First-principles data

Q: What does r²SCAN+rVV10 shifted to the HSE06 gap give for monoclinic Sr3O2Cl2 (space group C2/m)?
A: The n_∞ is 1.71, the clamped-ion dielectric permittivity ε(∞) is 2.93, the 589 nm refractive index is 1.74, the birefringence in the long-wavelength limit is 0.031, the birefringence Δn at 589 nm is 0.034 and the V_d is 38.

Q: What does DFT (r2SCAN) give for SrNiPdAs2 (space group P4/nmm)?
A: The worst-axis resistivity scaling figure of merit ρ_0 × λ is 81.6 ×10⁻¹⁶ Ω m².

Task: estimate the DFT (r2SCAN) result for ScRhGa5 (space group P4/mmm).
Answer: average Bader charge of Sc 1.44 e, average Bader charge of Rh -1.08 e and average Bader charge of Ga -0.07 e

Q: What does DFT (r2SCAN) give for cubic NbCd3 (space group Pm-3m)?
A: The ΔE_f is 0.10 eV per atom.

Task: estimate the r²SCAN+rVV10 result for monoclinic HfNbS4 (space group P2/m).
Answer: V_zz at the Hf nucleus -8.50 ×10²¹ V/m², hafnium electric field gradient (EFG) asymmetry parameter 0.41, size of the Hf NMR quadrupolar coupling C_Q 693 MHz, highest-frequency Hf NQR line 146 MHz, V_zz at the Nb nucleus -5.02 ×10²¹ V/m² and niobium electric field gradient (EFG) asymmetry parameter 0.43

Task: estimate the DFT (r2SCAN) result for AgZn3InS5 (space group P1).
Answer: electron effective mass in a direction tilted 6 degrees from the a axis 0.18 m_e and electron effective mass perpendicular to that direction 0.21 m_e

Task: estimate the DFT (r2SCAN) result for YNi2B (space group P6222).
Answer: ε_1 at 633 nm 0.68 and imaginary dielectric function ε_2(633 nm) 22

Task: estimate the DFT (r2SCAN) result for monoclinic Ca3PdAu (space group P21/c).
Answer: Ca 3d contribution to N(E_F) in states per eV per Ca atom 0.45, Pd 4d contribution to N(E_F) in states per eV per Pd atom 0.078 and Au 5d contribution to N(E_F) in states per eV per Au atom 0.031

Q: What does r²SCAN+U give for monoclinic Ag3Ni2RhO6 (space group C2/m)?
A: The magnetization M is 0.17 μ_B/atom.

Task: estimate the DFT (r2SCAN) result for NiRhIr2 (space group Pmm2).
Answer: worst-axis resistivity scaling figure of merit ρ_0 × λ 9.13 ×10⁻¹⁶ Ω m²

Q: What does r²SCAN+rVV10 give for orthorhombic Ba7Ga4Sb9 (space group Pmmn)?
A: The single-crystal elastic constant C44 is 7.9 GPa, the single-crystal elastic constant C55 is 18.2 GPa and the single-crystal elastic constant C66 is 23.4 GPa.

Task: estimate the hybrid DFT (HSE06) result for RaSrPo2 (space group R-3m).
Answer: calculated band gap 2.20 eV

Q: What does r²SCAN+rVV10 give for orthorhombic USe2Br (space group Cmcm)?
A: The largest spin magnetic moment in an atom-centered sphere is 1.53 Bohr magnetons.

Q: What does DFT (r2SCAN) give for rhombohedral AgCoSe2 (space group R-3m)?
A: The average Bader charge of Ag is 0.23 e, the average Bader charge of Co is 0.62 e and the average Bader charge of Se is -0.42 e.

Task: estimate the DFT (r2SCAN) result for rhombohedral YCo2Ni (space group R-3m).
Answer: volume per atom 14.4 Å3/atom

Task: estimate the DFT (r2SCAN) result for tetragonal YRuIrSi2 (space group I-4m2).
Answer: unscreened free-carrier plasma energy ħω_p 4.97 eV, unscreened plasma energy (minimum over polarisation directions) 4.28 eV, position of the lowest plasmon resonance 18.61 eV, total solar absorptance of an opaque surface 47 %, T_vis of a 10 nm film 30 % and width of the photon-energy range with hyperbolic dispersion 0.00 eV